Simulation summary

Compound & Symmetry & Case & Functional & Remark & Result \\
\hline
LaHgBiO & P4/nmm, tetragonal & - & DFT-r2SCAN & - & DOS within ~0.2 eV of E$_F$ 0.133 states/eV per atom \\
In2AlNSb2 & P3m1 & - & DFT-PBEsol & - & DOS within ~0.2 eV of E$_F$ 0.214 states/eV per atom \\
Sr$_2$MnO$_2$Cl$_2$ & I4/mmm, tetragonal & uniaxial strain ∥ [001]: +0.8% & PBEsol+SOC & - & DOS within ~0.2 eV of E$_F$ 0.303 states/eV per atom; maximum atom-resolved spin moment 4.075 μB; magnitude of the largest atomic orbital magnetic moment 0.008 μB \\
LaNiBN & P4/nmm, tetragonal & - & DFT-PBEsol & - & DOS within ~0.2 eV of E$_F$ 0.417 states/eV per atom; Voigt–Reuss–Hill shear modulus 65.76 GPa; modulus of elasticity (Hill average) 174.4 GPa; second-order elastic constant C$_{11}$ 249.3 GPa; second-order elastic constant C$_{12}$ 109.0 GPa; second-order elastic constant C$_{13}$ 141.2 GPa \\
ReSeTe & P3m1, trigonal & - & rVV10 & - & DOS within ~0.2 eV of E$_F$ 0.769 states/eV per atom; avg. Fermi velocity v$_F$ 3.545 10⁵ m/s \\
VMoGe$_4$ & Cmmm, orthorhombic & - & OFR2 & - & DOS within ~0.2 eV of E$_F$ 0.404 states/eV per atom \\
LaIrPt & Imma, orthorhombic & - & r2SCAN+SOC & - & DOS within ~0.2 eV of E$_F$ 0.586 states/eV per atom \\
W2Nb & Cmcm & - & TASK & - & DOS within ~0.2 eV of E$_F$ 0.381 states/eV per atom \\
RhRu & Pm$\bar{3}$m, cubic & - & MS-PBEl & - & DOS within ~0.2 eV of E$_F$ 1.527 states/eV per atom; avg. Fermi velocity v$_F$ 3.794 10⁵ m/s; degree of spin polarisation around E$_F$ -27.02 %; maximum atom-resolved spin moment 0.660 μB \\
ZrZnIn & P6$_3$/mmc, hexagonal & - & MS0 & - & DOS within ~0.2 eV of E$_F$ 0.819 states/eV per atom \\
CdRuPdIn & F-43m & - & HISS+SOC & - & DOS within ~0.2 eV of E$_F$ 0.313 states/eV per atom; avg. Fermi velocity v$_F$ 7.150 10⁵ m/s \\
antiperovskite Ti$_3$AlC & - & biaxially strained by +2.4% in the (001) plane, cell otherwise fixed & mBEEF & - & DOS within ~0.2 eV of E$_F$ 0.633 states/eV per atom; energy difference ΔE with respect to the unstrained lattice 18.31 meV atom⁻¹; mean in-plane normal stress in the tension-positive convention 8.052 GPa \\
Mn$_2$CoIn & F$\bar{4}$3m, cubic & -1.5% equibiaxial strain in (111) & DFT-PBEsol & not the ground state & DOS within ~0.2 eV of E$_F$ 0.997 states/eV per atom; avg. Fermi velocity v$_F$ 2.387 10⁵ m/s; degree of spin polarisation around E$_F$ -43.16 %; maximum atom-resolved spin moment 3.284 μB; energy difference ΔE with respect to the unstrained lattice 5.067 meV atom⁻¹; mean in-plane normal stress in the tension-positive convention -3.705 GPa \\
MgFePt$_2$ & P4/mmm, tetragonal & - & rVV10 & - & DOS within ~0.2 eV of E$_F$ 0.522 states/eV per atom; avg. Fermi velocity v$_F$ 4.985 10⁵ m/s; degree of spin polarisation around E$_F$ -47.00 %; Voigt–Reuss–Hill shear modulus 72.01 GPa; modulus of elasticity (Hill average) 186.4 GPa; second-order elastic constant C$_{11}$ 259.9 GPa \\
Rh$_5$Zn & P4/mmm, tetragonal & +0.8% equibiaxial strain in (001) & DFT-HSE06 & - & DOS within ~0.2 eV of E$_F$ 0.828 states/eV per atom; energy difference ΔE with respect to the unstrained lattice 2.048 meV atom⁻¹; mean in-plane normal stress in the tension-positive convention 2.681 GPa \\
Y3Fe2Mg & P4/mmm & - & DFT (LDA) & - & DOS within ~0.2 eV of E$_F$ 1.234 states/eV per atom; maximum atom-resolved spin moment 0.000 μB; degree of spin polarisation around E$_F$ -54.66 % \\
Sn$_3$CSi & R3m, rhombohedral & - & SCAN+rVV10 & - & DOS within ~0.2 eV of E$_F$ 0.207 states/eV per atom \\
Sn$_2$PbSi & I$\bar{4}$2d, tetragonal & uniaxial strain ∥ [110]: -2% & AM05 & - & DOS within ~0.2 eV of E$_F$ 0.077 states/eV per atom \\
RhPd3 & I4/mmm & on the lattice of RhCu3 & DFT-PBEsol & - & DOS within ~0.2 eV of E$_F$ 1.593 states/eV per atom; avg. Fermi velocity v$_F$ 3.225 10⁵ m/s; orientationally averaged ρλ figure of merit 4.237 10⁻¹⁶ Ω m²; in-plane ρλ product 4.012 10⁻¹⁶ Ω m²; out-of-plane (c-axis) ρλ product 4.771 10⁻¹⁶ Ω m² \\
YZrTi$_2$P$_2$ & I4mm, tetragonal & - & DFT-r2SCAN & - & DOS within ~0.2 eV of E$_F$ 0.716 states/eV per atom; Voigt–Reuss–Hill shear modulus 79.88 GPa; modulus of elasticity (Hill average) 198.3 GPa; second-order elastic constant C$_{11}$ 202.4 GPa; second-order elastic constant C$_{12}$ 108.9 GPa; second-order elastic constant C$_{13}$ 73.95 GPa \\
Y$_2$NiGa & P4/mmm, tetragonal & - & DFT-HSE06 & - & DOS within ~0.2 eV of E$_F$ 0.413 states/eV per atom \\
In$_4$C$_3$ & R$\bar{3}$m, rhombohedral & - & DFT-HSE06 & - & DOS within ~0.2 eV of E$_F$ 0.013 states/eV per atom \\
Zn2YSnN & P4/mmm & - & DFT (LDA) & - & DOS within ~0.2 eV of E$_F$ 0.160 states/eV per atom \\
TaW$_5$ & Cmmm, orthorhombic & - & WC & - & DOS within ~0.2 eV of E$_F$ 0.382 states/eV per atom \\
YTa2Rh3 & P4/mmm & - & DFT (LDA) & - & DOS within ~0.2 eV of E$_F$ 0.999 states/eV per atom \\
Ta2W2Mo & I4mm & +1% uniaxial strain along [100] & DFT-r2SCAN & - & DOS within ~0.2 eV of E$_F$ 0.492 states/eV per atom; energy difference ΔE with respect to the unstrained lattice 1.669 meV atom⁻¹; tension-positive uniaxial stress 3.245 GPa \\
TiRhPt & P6$_3$/mmc, hexagonal & - & vdW-DF-cx & - & DOS within ~0.2 eV of E$_F$ 0.734 states/eV per atom \\
Cr3Ir & Pm-3n & - & DFT-r2SCAN & - & DOS within ~0.2 eV of E$_F$ 1.311 states/eV per atom \\
LaNi$_4$Ag & F$\bar{4}$3m, cubic & - & OFR2 & - & DOS within ~0.2 eV of E$_F$ 1.087 states/eV per atom \\
Mg$_2$NbAg$_3$ & P4/mmm, tetragonal & using the Mg$_2$NbPd$_3$ cell parameters & r2SCAN+SOC & - & DOS within ~0.2 eV of E$_F$ 0.403 states/eV per atom \\
WCuAl & P3$_1$12, trigonal & - & AM05+SOC & - & DOS within ~0.2 eV of E$_F$ 0.616 states/eV per atom \\
Li$_2$MgCd & Fm$\bar{3}$m, cubic & using the Li$_2$MgIn cell parameters & DFT-PBEsol & - & DOS within ~0.2 eV of E$_F$ 0.355 states/eV per atom; avg. Fermi velocity v$_F$ 9.753 10⁵ m/s; direction-averaged Drude plasma frequency 7.157 eV; orientationally averaged ρλ figure of merit 9.864 10⁻¹⁶ Ω m² \\